Computed values

At the r2SCAN+rVV10 level, the reaction FC6H4NH2 → C6H5FN* + H* (by C-H scission) on bare Mo(110) (1.12 nm² cell) shows a q_Bader of the reacting Mo atom at the transition state of 0.30 e, a q_Bader of the reacting C atom at the transition state of -0.41 e and a q_Bader of the reacting H atom at the transition state of -0.14 e.